DFT results

Crystal; Space group; System; Theory; Defect formation enthalpy ΔHf [eV]
ordered Si1.5Ge0.5C; P3m1; neutral Ge vacancy (V_Ge), 24-atom supercell, referenced to the pure elements; PET-OMat-S (machine-learned potential); -0.4